| formula | space group | case | functional | remark | ionization potential [eV] |
|---|---|---|---|---|---|
| AgCl | - | (001)-oriented film, roughly 11 Å in thickness, outermost Ag sites occupied by Na | HSE06@PBE | - | 5.94 |
| MgSe | - | (11-20) film, about 8 Å thick | PBEsol | - | 6.29 |
| c-Si | - | (111) face, H-terminated 18.8 Å slab | SCAN | - | 4.91 |
| AlGaAs2 | No. 8 | (010) face, d_slab = 9.9 Å | PBE | - | 5.26 |
| Sc2O3 | No. 160 | (11-20) face, d_slab = 6.8 Å | PBEsol | - | 5.28 |
| In2CTe | No. 160 | (11-20) face, d_slab = 7.9 Å | PBE | - | 4.67 |
| As4Se3S3 | - | two-dimensional crystal | PBE | doubtful | 5.32 |
| Ta2O5 | No. 59 | (010) face, d_slab = 13.0 Å | PBE | - | 5.57 |
| AlCl3 | No. 12 | two-dimensional crystal, 2L | PBE+D4 | - | 7.92 |
| SnGe | No. 186 | (11-20) face, H-terminated 8.6 Å slab | PBE+D3(BJ) | - | 4.69 |
| MgSnO3 | No. 12 | (001) face, d_slab = 12.0 Å | PBEsol | - | 7.12 |
| tetradymite-type Sb2SeTe2 | - | two-dimensional crystal, 2L | rVV10 | - | 5.05 |